Computed values

1. a-SiO2 (4.1 OH/nm²), reaction O-H* + SiH(NMe2)3 → O-SiH(NMe2)2* + HNMe2 (SiH(NMe2)3 = tris(dimethylamino)silane) at a full inhibitor layer of (dimethylamino)trimethylsilane (bound by SiMe3(NMe2) + H* → SiC3H9* + C2H7N; 2.8 per nm²), less one molecule per cell,, in-plane cell area 1.45 nm², pressure of the gas 10 Pa: transition-state theory on HSE06-D3(BJ)//r²SCAN+rVV10 (remark: not checked against measurements; a higher saddle may lie on the way; an unconfirmed saddle; one patch of a glass that a learned potential made; the by-product is still bonded; the slab has a lower form; with estimated vibrations) log10 of the back-reaction rate constant in s⁻¹ at 250 °C 7.6
2. Ga–As oxidation by HO2⁻(aq) in GaAs modeled as the Ga(OH)2(H2O)-AsH2 cluster, 3 more waters included explicitly, 1 mol dm⁻³ etchant, oxidation proceeds stepwise: r²SCAN-D4/SMD//B3LYP-D4 (remark: this method missed its lab check; the change with temperature is unreliable; leaves out a competing branch in which the oxidant splits; B3LYP-D4 and ωB97M-V disagree, so the saddle may be misplaced; the metal has fewer neighbors than in many solids, so may react far more easily than its film; the metal may hold too few waters; ωB97M-V's barriers on metals are below measured ones) log10 of the Eyring rate constant per bond (s⁻¹) at 80 °C and 1 M etchant 5.5
3. amorphous indium gallium oxide with an atomic In:Ga ratio of 2:1, In atom (neighbours O at 2.12, 2.13, 2.17 and 2.26 Å; nearest metal In at 3.26 Å; 1.82 Å from the defect) with the most spin in its sphere at an O vacancy (charge +1; the missing O was bonded to 2 In and 1 Ga; nearest metals In at 1.8 Å, In at 2.1 Å, Ga at 2.6 Å, Ga at 3.2 Å and Ga at 3.4 Å): HSE06 on r²SCAN geometries (remark: not checked against measurements; a learned potential made the glass; this method's Ga and In couplings were 30 to 70% too small in two measured radicals; the isotropic part lacks core polarization; this form is never the stable one in HSE06) A_iso(¹¹⁵In) 4386 MHz, ¹¹⁵In hyperfine interaction along the principal axis of weakest coupling 4285 MHz, second-strongest principal hyperfine coupling to the indium-115 nucleus 4289 MHz, A_max(¹¹⁵In) (hyperfine principal value of largest magnitude) 4584 MHz
4. *MoO2Br2 → *MoO2Br + *Br over Mo(321): rev-vdW-DF2 (remark: this method puts whole depositions too far uphill) energy change of the surface reaction, each species adsorbed on its own -0.60 eV
5. In2O3 in the amorphous state, O atom (bonded to 4 In; 2.97 Å from the defect) at an O vacancy holding one H (charge +1; as H on metal; the missing O was bonded to 3 In; nearest metals In at 2.1 Å, In at 2.3 Å, In at 3.1 Å, In at 3.7 Å and In at 3.9 Å): DFT-r2SCAN (remark: such values missed their lab check; a learned potential made the glass; includes a lasting rearrangement of the glass) ¹⁷O C_Q 2.13 MHz, quadrupolar asymmetry parameter η_Q 0.68
6. 4H-SiC, Ca interstitial (Ca_i), at the lowest point of the migration energy curve: DFT-HSE06 (remark: a rival form or path lies close; not checked against measurements) min eig(P_ij), elastic dipole tensor, q = +2, E_F − E_VBM = 0 (positive for expansion) 18.4 eV, middle eigenvalue of the elastic dipole tensor, charge state +2, E_F at the valence band maximum (positive for lattice expansion) 32.4 eV, largest principal value of the elastic dipole tensor in charge state +2 with the Fermi level at the VBM (positive for lattice expansion) 32.4 eV
7. aqueous conversion of [NbO(O2)(OH)3(H2O)]²⁻ (distorted pentagonal bipyramidal, singlet, ligand bound by 2 O) to [Nb(O2)(OH)5]²⁻ (pentagonal bipyramidal, singlet, ligand bound by 2 O), balanced by liquid water; ligand, in any protonation state: peroxide: r²SCAN-D4/SMD//B3LYP-D4 with no outer waters (remark: not checked against measurements) Gibbs energy change under standard-state conditions at 25 °C -0.3 kJ mol⁻¹
8. initially unpassivated silver (111) surface with chlorine adsorbed to an areal density of 10.4 atoms/nm², reaction HCl(g) → Cl(surface) + 1/2 H2(g), in-plane supercell area: 0.86 nm2: rev-vdW-DF2//r²SCAN+rVV10 (remark: r2SCAN+rVV10 missed its lab check; a rebuilt layer, which a real surface needn't reach) average reaction energy from zero to this coverage -0.44 eV
9. amorphous phase of In-Ga-Zn-O with 1:3:6 cation stoichiometry, Zn atom (bonded to 4 O; 2.54 Å from the defect) at interstitial H (charge +1; as a hydroxyl; nearest metals Zn at 2.5 Å, Zn at 2.7 Å, In at 2.7 Å, Zn at 2.7 Å and Ga at 2.8 Å): HSE06 on r²SCAN geometries (remark: such values missed their lab check; a learned potential made the glass; includes a lasting rearrangement of the glass) ⁶⁷Zn quadrupolar coupling constant C_Q 24.0 MHz
10. structurally rearranged OH-functionalized amorphous InGaZnO4 surface following OH-to-Cl ligand exchange at 6.9 nm⁻², removal of one surface atom as GaCl3(g), in-plane supercell area: 1.16 nm2: rev-vdW-DF2//r²SCAN+rVV10 (remark: not checked against measurements; a rebuilt layer, which a real surface needn't reach; an upper bound; one patch of a glass that a learned potential made) ΔE_removal at the most favorable site found, with any ligands drawn from the surface 3.75 eV
11. trivalent Ge center back-bonded to two Ge atoms and one O atom near the Ge(001)/Al2O3 interface, 0.3 Å into the Ge from interface 2, the lower (001) face of Ge against Al2O3, total charge 0, reaction: Ge• + HF → Ge-F + H: DFT-r2SCAN (remark: one path at one site in one model; the released atom ends up bonded, not free; a doubtful saddle; no saddle lies above both ends; not checked against measurements) saddle-point energy relative to the neutral dangling bond and HF at infinite separation -0.01 eV
12. the reaction Ir(EtCp)(chd)* → Ir(cyclo[C(CHCH3)CHCHCHCH])(chd)* + H* on Ir(111) precovered with 1.2 (EtCp) per nm², 1.61 nm² cell, chd: 1,3-cyclohexadiene: optB88-vdW//rev-vdW-DF2 (remark: the same calculation in rev-vdW-DF2 missed its lab check on clean surfaces' barriers) activation energy from the adsorbed reactant 0.83 eV, TS energy shift, covered minus clean surface, gas-referenced 0.30 eV
13. CF2/β-Ga2O3(010) adsorption system, bare surface, not dissociated, surface concentration 0.73E14 cm-2: RPBE-D3//r²SCAN+rVV10 (remark: not checked against measurements; the surface is metastable, as it has a lower form; at best metastable, as a reacted form is lower in r2SCAN+rVV10; a bond of the surface opens) binding energy to the surface (negative if bound) -2.38 eV
14. corundum (Al2O3), interstitial Al (Al_i), +2 charge state, S = 1/2, symmetry close to C3: r²SCAN on HSE06 geometries (remark: this charge is never the stable one) total aluminum spin population 0.57 electrons, total oxygen spin population 0.43 electrons
15. gaseous SnF4, name: tin tetrafluoride: binary-encounter-Bethe (BEB) theory on Hartree-Fock orbitals with an ωB97M-V threshold (remark: not checked against measurements) Maxwell-averaged electron ionisation rate coefficient ⟨σv⟩ at T_e = 2 eV 9.5e-18 m³/s, Maxwell-averaged electron ionisation rate coefficient ⟨σv⟩ at T_e = 3 eV 2e-16 m³/s, Maxwell-averaged electron ionisation rate coefficient ⟨σv⟩ at T_e = 5 eV 2.7e-15 m³/s, Maxwell-averaged electron ionisation rate coefficient ⟨σv⟩ at T_e = 10 eV 2.4e-14 m³/s
16. the gas-phase dissociation CoCl2(NHMe2)⁺ → CoCl2 + HNMe2⁺: ωB97M-V//ωB97X-D3(BJ) (remark: not checked against measurements) dissociation energy (T = 0 K) 0.36 eV
17. HfO2 in the tetragonal P42/nmc structure with Ca replacing 6.25% of the cations, charge-balanced by vacancies on 3.12% of the O sites, epitaxial constraint: polar phase (001), biaxial strain -2%, orientation of lowest energy for this phase, 1 SQS, Hf30Ca2O62: DFT-r2SCAN (remark: not checked against measurements; the tetragonal cell is distorted, and is tetragonal only on average) min(a_pc, b_pc, c_pc) 4.933 Å, intermediate-length cell edge in the pseudocubic setting 5.152 Å, largest pseudocubic lattice parameter 5.157 Å
18. chromium interstitial embedded in the layer of an unsupported 2H-MoSe2 monolayer: DFT-HSE06 (remark: the same atoms are lower as another defect; such sites, shapes and spins missed their lab check) total magnetic moment (spin only) in charge state +2 0.0 μB, nearest-neighbor Cr–Mo distance in charge state +2 2.31 Å, net Bader charge of Cr in the +2 charge state 0.77 e, total magnetic moment (spin only) in charge state +1 1 μB, nearest-neighbor Cr–Mo distance in charge state +1 2.31 Å, net Bader charge of Cr in the +1 charge state 0.80 e
19. intermediate in the aqueous cleavage of the Al-O bond of Al(OH)2(H2O)-OSi(OH)3 (a cluster model of a silicate of Al) by HBr, 3 further explicit waters, etchant at 1 mol/L, its parts already together, a path on which the metal first binds the new group; at this point: with the bond whole and a new group other than water on the metal: ωB97M-V/SMD//B3LYP-D4 Al–O(leaving group) Wiberg bond index 0.33, IAO charge on the central Al atom 1.37 e, IAO charge on the leaving O -0.87 e, WBI of the newly formed Al–Br bond 0.59
20. SiHCl(ads) on TiSi2(021) (C49 structure, Si termination, a < c < b): r²SCAN+rVV10//rev-vdW-DF2 (remark: the same calculation in rev-vdW-DF2 missed its lab check) E_form (ref. SiH4(g), HCl(g), H2(g)) -1.60 eV
21. gaseous Sb(OH)2, name: dihydroxoantimony: binary-encounter-Bethe (BEB) theory on Hartree-Fock orbitals with an ωB97M-V threshold (remark: not checked against measurements) 8 eV total electron ionisation (EI) cross-section 0.0135 Å², 10 eV total electron ionisation (EI) cross-section 0.343 Å², 12 eV total electron ionisation (EI) cross-section 0.669 Å², 15 eV total electron ionisation (EI) cross-section 1.41 Å², 20 eV total electron ionisation (EI) cross-section 2.94 Å², 30 eV total electron ionisation (EI) cross-section 5.23 Å²
22. H atom elimination from gaseous CH2=NH upon electron capture to leave the HCNH⁻ anion, parent molecule: methanimine: B2GP-PLYP-D3(BJ)//ωB97X-D3(BJ) (remark: not checked against measurements) 0 K thermochemical threshold energy 3.68 eV
23. gaseous TaCl4(OPh), name: tetrachloro(phenoxo)tantalum: binary-encounter-Bethe (BEB) theory on Hartree-Fock orbitals with an ωB97M-V threshold (remark: not checked against measurements; Hartree-Fock's electronic state may differ from DFT's) 70 eV total electron ionisation (EI) cross-section 28.0 Å², 100 eV total electron ionisation (EI) cross-section 27.4 Å², 200 eV total electron ionisation (EI) cross-section 21.9 Å², 500 eV total electron ionisation (EI) cross-section 12.9 Å², 1000 eV total electron ionisation (EI) cross-section 7.82 Å²
24. cubic BP, C at the P position (C_P), defect charge -1, concentration 1e20 cm⁻³, carrier-phonon scattering not included: HSE06 (partly with r²SCAN force constants) + T-matrix and Boltzmann transport (remark: the same calculation in r2SCAN missed its lab check on dopants that give free carriers; from a small supercell, whose images affect the defect strongly) average phonon-defect scattering rate at 1.5 THz 0.012 ns⁻¹, average phonon-defect scattering rate at 2 THz 0.039 ns⁻¹, average phonon-defect scattering rate at 3 THz 0.19 ns⁻¹, average phonon-defect scattering rate at 4 THz 0.59 ns⁻¹, average phonon-defect scattering rate at 6 THz 3.8 ns⁻¹, average phonon-defect scattering rate at 8 THz 21 ns⁻¹
25. Ru(0001)-(2×2)-O (0.25 ML, hcp sites) after adsorption of 11.9 F/nm², removal of one surface atom as RuOF4(g), in-plane supercell area: 1.01 nm2: r²SCAN+rVV10 (remark: not checked against measurements; a rebuilt layer, which a real surface needn't reach; an upper bound) ΔE_removal at the most favorable site found, with any ligands drawn from the surface 3.18 eV
26. single Cu adatom on Ta(110) with Ge in a quarter of its top layer: r²SCAN+rVV10 (remark: this method missed its lab check on metal adatoms; a lower site may have been missed; the clean slab's structure differs between functionals; the added element's arrangement is assumed) atomic adsorption energy with respect to the isolated atom (negative means binding) -3.934 eV
27. *RhF5 → *RhF4 + *F on the Al/Rh-terminated RhAl(110) facet: rev-vdW-DF2 rhodium-fluorine distance in the activated complex (bond being broken) 2.70 Å, TS imaginary mode frequency with a frozen slab (absolute value) 56 cm-1, net QTAIM charge on the adsorbate in the transition state -2.72 e, zero-point vibrational energy correction to the forward reaction barrier -0.01 eV
28. clean m-ZrO2(-111), C atom (bonded to 3 H and N; one of 4 alike) of intact adsorbed Hf(NEtMe)4, 0.75 nm⁻² coverage: HSE06 ΔSCF on r²SCAN+rVV10 geometries (remark: its lab check passed, but had no case like this) C 1s core ionization energy (relative to the vacuum level of the surface with no adsorbate, calibrated using one experimental peak) 290.00 eV
29. zincblende GaAs, interstitial As (As_i), charge 0, spin 1/2, about Cs symmetry, nucleus: As with 3 Ga at 2.35 to 2.73 Å and 1 As at 2.38 Å, part of the defect and with the most spin: DD-PBE0 on HSE06 geometries ⁷⁵As nuclear quadrupole coupling constant -147 MHz, spin-up minus spin-down electron count in the atom's Voronoi cell 0.370 electrons
30. diamond cubic Si [Fd-3m, #227], substitutional Ru impurity (Ru_Si), uncharged: HSE06 (partly with r²SCAN force constants) + T-matrix and Boltzmann transport (remark: the same calculation in r2SCAN missed its lab check; from a small supercell, whose images affect the defect strongly) k_L (300 K, defect conc. 1e17 cm⁻³) 173 W/m-K, κ_ph (T = 300 K, n_def = 1 × 10¹⁸ cm⁻³) 168 W/m-K, lattice heat conductivity for 1 × 10¹⁹ defects per cubic centimeter at 300 K 143 W/m-K, κ_latt(300 K) at a defect concentration of 1×10²⁰ cm⁻³ 82.7 W/m-K, lattice thermal conductivity at 300 K for a defect concentration of 1 × 10²¹ cm⁻³ 29.7 W/m-K
31. amorphous phase of In-Ga-Zn-O with 5:1:3 cation stoichiometry, O atom (bonded to 3 In and 2 Zn; to 2 In and 2 Zn without the defect; 2.80 Å from the defect) at an O vacancy holding one H (charge +1; as H on metal; the missing O was bonded to 3 In and 1 Zn; nearest metals Zn at 1.6 Å, In at 2.1 Å, In at 2.6 Å, Zn at 3.0 Å and In at 3.0 Å): HSE06 on r²SCAN geometries (remark: such values missed their lab check; a learned potential made the glass) ¹⁷O C_Q -1.81 MHz
32. amorphous phase of In-Ga-Zn-O with 1:2:1 cation stoichiometry, Ga atom (bonded to 6 O; 3.81 Å from the defect) at an O vacancy holding one H (charge -1; as H on metal; the missing O was bonded to 3 Ga; nearest metals Ga at 1.4 Å, Zn at 2.0 Å, Ga at 2.3 Å, Zn at 3.0 Å and Ga at 3.2 Å): DFT-r2SCAN (remark: such values missed their lab check; a learned potential made the glass; metals trap two of the electrons, and in HSE06 such forms are almost never as stable as charge +1) C_Q (e²qQ/h) of ⁷¹Ga 18.3 MHz, quadrupolar asymmetry parameter η_Q 0.48